Calculated properties

* bare Ru(0001) slab, Si atom (in SiH; bonded to H, and to 3 Ru of the surface) of reacted SiH3 (split into SiH (on Ru) and 2 × H (on Ru)), coverage 0.99 per nm²: RPBE ΔSCF on r2SCAN+rVV10 geometries (remark: its lab check passed, but had no case like this; other products may be lower) core-level Si 2p3/2 binding energy (from the Fermi level, calibrated to one measured line) 98.90 eV
* Si₀.₅Ge₀.₅(100)-(2×1):H with one H per dimer atom, surface Si atom (bonded to Si and Ge, and to 2 O of the adsorbate; level with the adsorbate-free surface's top heavy atom) beside intact adsorbed O3, coverage 0.82 per nm²: r2SCAN ΔSCF on r2SCAN+rVV10 geometries (remark: one random arrangement of the alloy; at best metastable, as a reacted form is lower; a bond of the surface opens) core-level Si 2p3/2 binding energy (from the vacuum level of the adsorbate-free surface, calibrated to one measured line) 105.69 eV, core-level Si 2p3/2 binding-energy shift (relative to the substrate's own line) 1.74 eV, initial-state part of the Si 2p3/2 shift (relative to the substrate's own line) 1.08 eV, final-state (screening) part of the Si 2p3/2 shift (relative to the substrate's own line) 0.66 eV
* rock-salt scandium arsenide in No. 225, r2SCAN structure: r2SCAN + SOC product ρλ of resistivity and mean free path (constant mean free path) 52.6 ×10⁻¹⁶ Ω m²
* Bi on free-standing graphene with an N_4 divacancy (N substituting rim carbons): r2SCAN+rVV10 (remark: this method missed its lab check) binding energy (at its deepest site, against the free atom, positive if bound) 2.85 eV, energy relative to the free atom (at the transition state for passing through) 1.01 eV, energy relative to bulk Bi (at its deepest site) -0.30 eV, energy relative to bulk Bi (at the transition state for passing through) 3.56 eV, energy relative to an adatom on the pristine sheet (at its deepest site) -2.67 eV, energy relative to an adatom on the pristine sheet (at the transition state for passing through) 1.19 eV
* AlCpCl adsorbed on Al-terminated γ-TiAl(110): r2SCAN+rVV10//rev-vdW-DF2 (remark: the same calculation in rev-vdW-DF2 missed its lab check; some starts fell apart, so it may be short-lived; the slab's lower magnetic state isn't used) formation energy (against Al(s), CH4(g), HCl(g) and H2(g)) 3.74 eV
* monolayer ZrS₂ on monolayer GaSe in antiparallel AbbA BaC stacking, sites lettered from the bottom, anions in capitals, strained to a common lattice: optB86b-vdW (remark: not checked against measurements) electrostatic potential step (vacuum above minus below) -66.0 mV, interlayer shear mode of rigid layers 13.0 cm-1, interlayer breathing mode of rigid layers 32.2 cm-1
* free pair of neutral sodium and magnesium atoms, lowest electronic state found, relative to the separate atoms: scalar-relativistic Hartree-Fock (remark: not checked against measurements) interaction energy (2.4 Å apart) 1.054 eV, interaction energy (2.6 Å apart) 0.622 eV, interaction energy (2.8 Å apart) 0.351 eV, interaction energy (3 Å apart) 0.191 eV
* free pair of neutral argon and hafnium atoms, lowest electronic state found, relative to the separate atoms: scalar-relativistic MP2 (remark: not checked against measurements; lacks spin-orbit coupling, which matters here) interaction energy (1.6 Å apart) 14.10 eV, interaction energy (1.8 Å apart) 6.706 eV, interaction energy (2 Å apart) 3.219 eV, interaction energy (2.2 Å apart) 1.626 eV, interaction energy (2.4 Å apart) 0.885 eV, interaction energy (2.6 Å apart) 0.514 eV
* layered hexagonal AlN doped with 33.3 cat% In, held flat, clamped to the wurtzite phase's (0001) plane at -2% biaxial strain, one quasi-random Al32In16N48 cell: r2SCAN+rVV10 volume per cation site 23.30 Å³, c/a ratio 1.679, mean in-plane stress (positive if tensile) -26.8 GPa
* free pair of neutral chromium and silver atoms, lowest electronic state found, the interaction energy over the bare nuclei's repulsion: scalar-relativistic r2SCAN (remark: not checked against measurements) screening function (0.25 Å apart) 0.176, screening function (0.3 Å apart) 0.137, screening function (0.35 Å apart) 0.107, screening function (0.4 Å apart) 0.0854, screening function (0.45 Å apart) 0.0690, screening function (0.5 Å apart) 0.0566
* amorphous SiO₂ surface bearing 4.1 OH groups per nm², tetrakis(dimethylamido)hafnium adsorbed on a full inhibitor layer of butylphosphonic acid (bound by BuPO3H2 + OH* → PC4H10O3* + H2O; 3.4 per nm²), less one molecule per cell,, 1.45 nm² cell: r2SCAN+rVV10 (remark: one patch of a glass that a learned potential made; the slab has a lower form) shortest distance from the molecule's Hf to an inhibitor's O 2.29 Å, height of the precursor's Hf above the undisturbed layer's top heavy atom -2.2 Å, net Bader charge of the adsorbed molecule 0.01 e
* trimolybdenum silicide (Mo₃Si) in No. 223, (210) facet, outer planes as cut: Mo/Mo4Si/Mo/Si at depths of 0.0/0.5/1.1/1.6 Å: rev-vdW-DF2 (remark: not checked against measurements) work function 4.6 eV
* product complex of the gas-phase abstraction Ru(C2H5)Cp(CO)2 + OH → Ru(CH3CH)Cp(CO)2 + H2O, doublet: ωB97X-D3(BJ) entropy at 298 K and 1 bar relative to the separated reactants -112.0 J/(mol K), total Hirshfeld charge on the first reactant's atoms 0.18 e, net spin population on the first reactant's atoms 0.96
* the aqueous cleavage of the Si-N bond of Si(OH)2-NH in the ring Si(OH)2NH(SiH2NH)2 (a cluster model of silicon nitride) by acid hydrolysis with H3O⁺, 3 further explicit waters, etchant at 1 mol/L, associative path: PBE0-D3(BJ)/SMD//B3LYP-D4 (remark: this method missed its lab check; ωB97M-V's Si-N barriers are far below those from measured etch rates) Gibbs energy barrier at 25 °C (largest rise from the reactants or any minimum reached first) 40.9 kJ/mol, log10 of the Eyring rate per bond in s⁻¹ (25 °C, 1 mol/L of etchant) 5.6
* CHC adsorbed on the Al/Rh termination of RhAl(110): rev-vdW-DF2 (remark: this method missed its lab check) formation energy (against CH4(g) and H2(g)) 3.07 eV
* diffusion of the Si vacancy along the coincidence interface of Si-terminated CoSi2(111) with β-Si3N4(0001), matched at 4:1 surface cells, rotated by 0°, Si3N4 strained by -1.2% and -1.2%: RPBE (remark: the same calculation in r2SCAN missed its lab check; an idealized interface) segregation energy from the same defect in bulk CoSi2 (negative if bound) -0.39 eV
* ordered GeSe₀.₇₅S₀.₂₅ in No. 2, Cu substituting for Ge, an ordered alloy, on the 2i site with 1 S + 2 Se neighbours at a mean 2.53 Å: r2SCAN+rVV10 with HSE06 band edges (remark: this method missed its lab check) highest stable charge 0.00 e
* the gas-phase dissociative electron attachment e⁻ + Nb(NMe2)4 → Nb(NMe2)3 + NMe2⁻: ωB97M-V//ωB97X-D3(BJ) (remark: not checked against measurements) thermochemical threshold energy at 0 K 3.11 eV
* gallium nitride (GaN), N-site vacancy, charge 0, spin 1/2, about Cs symmetry, nucleus: Ga with 4 N at 1.94 to 1.95 Å, 3.2 Å from the atom with the most spin: DD-PBE0 on HSE06 geometries (remark: the isotropic part lacks core polarization) isotropic ⁶⁹Ga hyperfine coupling a 69.1 MHz, axial ⁶⁹Ga hyperfine coupling b (A∥ = a + 2b) 4.34 MHz
* Pca2₁ ZrO₂ with La on 6.25% and W on 3.12% of the cation sites, stress-free, one quasi-random Zr29La2WO64 cell: DFT (LDA) (remark: not checked against measurements) calculated band gap (counting any defect levels) 2.6 eV
* the gas-phase dissociation NbFCl4 → NbFCl3 + Cl: B2GP-PLYP-D3(BJ)//ωB97X-D3(BJ) (remark: not checked against measurements) bond dissociation energy at 0 K 3.17 eV
* TiSi2 in Fddd, Ru on Ti's site: DFT-r2SCAN (remark: not checked against measurements) solution energy (against bulk Ru and bulk Ti) 0.40 eV
* amorphous InGaZnO_x (In/Ga/Zn molar ratio 1/1/2), In atom (bonded to 5 O; 3.80 Å from the defect) at interstitial H (charge -1; as H on metal; nearest metals Zn at 1.7 Å, In at 2.0 Å, Zn at 2.5 Å, Ga at 3.1 Å and Zn at 3.1 Å): LAK on r2SCAN geometries (remark: such values missed their lab check, which had only other elements; a learned potential made the glass; usually not the lowest form at this charge; the sign means little, as η is near 1) quadrupole coupling C_Q of ¹¹⁵In 182 MHz
* rutile TiO₂, (100) film strained 50% of the way to the lattice of IrO2, space group Pnn2, the ideal rutile cell's axes: r2SCAN+rVV10 (remark: this method missed its lab check; functionals give different space groups; the cell is polar, so this may be a frozen ferroelectric's response; r2SCAN+rVV10 missed a lab check of how strain shifts anatase's soft mode; undoped rutile TiO2 comes out much too soft) soft-mode frequency along a 135 cm-1, soft-mode frequency along b 137 cm-1, soft-mode frequency along c 160 cm-1, soft-mode share of the ionic permittivity along a 0.97, soft-mode share of the ionic permittivity along b 0.97, soft-mode share of the ionic permittivity along c 0.99